DFT results

1. gallium mononitride, vacancy–Sc complex (VN–ScGa), total magnetization (μB): 0 for q = +3, 1 for q = +2, metastable minimum for q = +3: HSE (remark: the pair isn't bound at some charges; such values missed their lab check) relaxation energy (charge +3, from the geometry of charge +2) 0.67 eV, Huang Rhys factor (charge +3, from the geometry of charge +2) 28, effective phonon energy (charge +3, along the +3/+2 configuration coordinate) 20 meV, relaxation energy (charge +2, from the geometry of charge +3) 0.76 eV, Huang Rhys factor (charge +2, from the geometry of charge +3) 30, effective phonon energy (charge +2, along the +3/+2 configuration coordinate) 22 meV
2. molybdenum (Im-3m), one-dimensional strain normal to (110), laterally clamped: r²SCAN (remark: past the first instability in r2SCAN) stiffness of the softest long-wavelength acoustic wave (at 21% tensile strain) 10.6 GPa, stiffness of the softest long-wavelength acoustic wave (at 24% tensile strain) 7.6 GPa